- CuAgAl2O4 (space group R-3m), m/n superlattice, m = 1, n = 1: MACE-MPA-0 (machine-learned potential) stiffness matrix element C44 34.92 GPa, νH 0.308
- SrCuP (space group P-6m2): PET-OMat-S (machine-learned potential) stiffness matrix element C44 34.96 GPa, νH 0.194, longitudinal wave velocity of the polycrystalline aggregate 5.143 km/s, vt (polycrystal) 3.168 km/s, Debye temperature derived from elastic moduli 377.1 K
- Hf4Ga2BC (space group R3m), m/n superlattice, m = 1, n = 1: PET-OMat-S (machine-learned potential) stiffness matrix element C44 65.63 GPa, νH 0.261, longitudinal wave velocity of the polycrystalline aggregate 4.423 km/s, vt (polycrystal) 2.517 km/s, Debye temperature derived from elastic moduli 323.4 K
- NbW2Al (space group P4/mmm): PET-MAD-S 1.6 (machine-learned potential) stiffness matrix element C44 134.6 GPa, νH 0.329, longitudinal wave velocity of the polycrystalline aggregate 5.132 km/s, vt (polycrystal) 2.592 km/s, Debye temperature derived from elastic moduli 343.6 K
- AgGa3P2Se2 (space group P-4m2): PET-MAD-S 1.6 (machine-learned potential) stiffness matrix element C44 27.82 GPa, highest Γ-point phonon frequency of the simulation cell 366.5 cm^-1, νH 0.309, longitudinal wave velocity of the polycrystalline aggregate 4.525 km/s, vt (polycrystal) 2.377 km/s, Debye temperature derived from elastic moduli 280.6 K
- SrAgBi (space group P63mc): PET-MAD-S 1.6 (machine-learned potential) stiffness matrix element C44 21.61 GPa, νH 0.201, longitudinal wave velocity of the polycrystalline aggregate 2.852 km/s, vt (polycrystal) 1.745 km/s, Debye temperature derived from elastic moduli 184.4 K
- tetragonal SiS2: r2SCAN meta-GGA stiffness matrix element C44 36.71 GPa, νH 0.207, longitudinal wave velocity of the polycrystalline aggregate 5.109 km/s, vt (polycrystal) 3.106 km/s, Debye temperature derived from elastic moduli 363.1 K
- Zr4TaWAu2 (space group P4/mmm), m/n superlattice, m = 1, n = 1: SevenNet-l3i5 (machine-learned potential) stiffness matrix element C44 43.36 GPa, νH 0.414, longitudinal wave velocity of the polycrystalline aggregate 3.830 km/s, vt (polycrystal) 1.470 km/s, Debye temperature derived from elastic moduli 181.8 K
- Sr2Pt6BC (space group P4mm), 1 + 1 superlattice: PET-OMAD-S (machine-learned potential) stiffness matrix element C44 45.78 GPa, νH 0.349, longitudinal wave velocity of the polycrystalline aggregate 4.091 km/s, vt (polycrystal) 1.971 km/s, Debye temperature derived from elastic moduli 261.7 K
- Ti2Nb2MoCo3 (space group P4/mmm), m/n superlattice, m = 4, n = 4: PET-OMat-S (machine-learned potential) stiffness matrix element C44 44.92 GPa, νH 0.362, longitudinal wave velocity of the polycrystalline aggregate 5.486 km/s, vt (polycrystal) 2.555 km/s, Debye temperature derived from elastic moduli 350.3 K
- NbTiWCo (space group P4mm): PET-OMat-S (machine-learned potential) stiffness matrix element C44 45.32 GPa, highest Γ-point phonon frequency of the simulation cell 293.6 cm^-1, νH 0.359, longitudinal wave velocity of the polycrystalline aggregate 4.992 km/s, vt (polycrystal) 2.339 km/s, Debye temperature derived from elastic moduli 315.8 K
- Zn2TeSe (space group I-42d): PET-OMat-S (machine-learned potential) stiffness matrix element C44 32.84 GPa, highest Γ-point phonon frequency of the simulation cell 195.4 cm^-1, νH 0.289, longitudinal wave velocity of the polycrystalline aggregate 3.874 km/s, vt (polycrystal) 2.112 km/s, Debye temperature derived from elastic moduli 235.3 K